First-principles data

At the r2SCAN+rVV10 with HSE06 band edges level, a F interstitial (F_i) in BaTe2F10 [No. 15] (in the growth that favours it most) shows a defect formation energy at mid-gap of 0.52 eV.
According to r2SCAN+rVV10 with HSE06 band edges, antisite Mg on the Ga sublattice (Mg_Ga) in GaMgAgSe3 [No. 8] (remark: further charges may be stable) has a number of singly occupied orbitals in the 0 charge state of 1 and a number of singly occupied orbitals in the -1 charge state of 0.00.
At the r2SCAN with HSE06 band edges level, Re vacancy in Rb2Na3ReO6 [C2/m] (remark: further charges may be stable) shows a number of singly occupied orbitals in the +2 charge state of 1, a number of singly occupied orbitals in the +1 charge state of 0.00, a number of singly occupied orbitals in the -1 charge state of 0.00 and a number of singly occupied orbitals in the -2 charge state of 1.
At the HSE06 level, Cl on O's site next to N on O's site in monoclinic ZrO2 [P21/c] (remark: the host may rearrange around Cl_O–N_O(+2)) shows a (3+/2+) thermodynamic transition level above the valence band edge of 1.81 eV, a (3+/2+) thermodynamic transition level below the conduction band edge of 3.40 eV, a (2+/0) thermodynamic transition level above the valence band edge of 1.86 eV and a (2+/0) thermodynamic transition level below the conduction band edge of 3.35 eV.
According to HSE06, a random solid solution of AgxCu1−xAlO2 (x = 0.9) [No. 166] has a calculated energy gap of 2.77 eV.
At the r2SCAN+rVV10 with HSE06 band edges level, a substitutional N impurity at the O site (N_O) in ScOCl [No. 59] shows a number of singly occupied orbitals in the +3 charge state of 0.00, a number of singly occupied orbitals in the +2 charge state of 1, a number of singly occupied orbitals in the 0 charge state of 1 and a number of singly occupied orbitals in the -1 charge state of 0.00.
According to HSE06, antisite S on the Ge sublattice (S_Ge) in GeS2 [No. 137] has a (−/2−) thermodynamic transition level above the valence band edge of 1.64 eV and a (−/2−) thermodynamic transition level below the conduction band edge of 0.63 eV.
At the HSE06 level, the (111) surface of tavorite VPO4F (OF-terminated, with F (out of OF) and PO beneath, from the bulk band edges) shows a VBM depth below vacuum of 10.20 eV.
At the HSE06 level, the Si-vacancy pair (Si_Ga–V_O) in monoclinic Ga2O3 (remark: Si_Ga–v_O(+3) has rearranged away from the named sites) shows a metastable (3+/2+) thermodynamic transition level above the valence band edge of 3.89 eV and a metastable (3+/2+) thermodynamic transition level below the conduction band edge of 0.29 eV.
According to r2SCAN+rVV10, the (101) surface of GdRbTe4 [No. 125] (Te-terminated, with Te beneath, from the bulk band edges) has a VBM depth below vacuum of 4.20 eV.
According to r2SCAN+rVV10, the (103) surface of stannite CdAg2GeSe4 (Ag-terminated, with Se beneath, from the bulk band edges) has a VBM depth below vacuum of 5.43 eV.
According to r²SCAN, B_i diffusion in MgO (charge state +3) has a 3D migration barrier of 2.61 eV.